First-principles data

Calculations on orthorhombic CrIn2SbO8 [#65] with HSE06 hybrid DFT yield an enthalpy of formation of -1.44 eV/atom.

Calculations on orthorhombic SrAg2PbGe (strontium silver lead germanide) [#44] with MS-B86bl (remark: doubtful: it includes the strain energy of another functional's geometry) yield an enthalpy of formation of -0.28 eV/atom.

Calculations on Cs4BaSr3Bi4 [I-42m] with r2SCAN meta-GGA yield an enthalpy of formation of -0.91 eV/atom.

With HSE06 hybrid DFT, we obtain for tetragonal ordered Zn0.25Hg0.75S [#121] an enthalpy of formation of -0.42 eV/atom.